Calculated properties

formula	space group	theory	result
Rb2Gd2Te3S	P3m1	HSE06	computed minimum direct band gap 1.82 eV; computed band gap with SOC 1.56 eV
NZP-type NaZr2(AsO4)3	-	r²SCAN	computed minimum direct band gap 4.73 eV
kovdorskite (Mg2(PO4)(OH)·3H2O)	-	HSE06	computed minimum direct band gap 7.04 eV; computed band gap with SOC 7.04 eV
spinel MgTi2S4	Fd-3m	HSE06	computed minimum direct band gap 1.16 eV
B3N3H6Cl6	Pnma, #62	HSE06	computed minimum direct band gap 7.39 eV; computed band gap with SOC 7.39 eV
GdSiO	R-3m	HSE06	computed minimum direct band gap 1.36 eV
C6H18I2N2	P21/c, #14	HSE06	computed minimum direct band gap 5.52 eV; computed band gap with SOC 5.27 eV; computed lowest direct energy gap with spin–orbit effects 5.27 eV
C16H8Cl2N2O2S2	P-1, #2	HSE06	computed minimum direct band gap 1.77 eV; computed band gap with SOC 1.77 eV
Rb4Ta2S11	Pca21	r2SCAN+rVV10	computed minimum direct band gap 1.94 eV; computed band gap with SOC 1.92 eV
Np2O(PO4)2	Cmce, #64	HSE06	computed minimum direct band gap 3.43 eV
AgScW2O8	P1, #1	r²SCAN	computed minimum direct band gap 2.48 eV; computed band gap with SOC 2.22 eV
Li3Cr2O5	P-1, #2	HSE06	computed minimum direct band gap 2.00 eV
Rb2NpF6	P-31m, #162	r2SCAN+U	computed minimum direct band gap 2.98 eV; computed band gap with SOC 2.79 eV
Ca(OH)Br	C2/m, #12	r2SCAN+rVV10	computed minimum direct band gap 5.26 eV
MgHgTe2	Pmn21, #31	HSE06	computed minimum direct band gap 1.37 eV; computed band gap with SOC 1.13 eV; computed lowest direct energy gap with spin–orbit effects 1.13 eV
2Ha-TaSe2	-	HSE06	computed minimum direct band gap 0.57 eV